r2SCAN run on orthorhombic BaLa2Te4 [No. 62], (102) slab finished: surface energy σ = 0.49 J m-2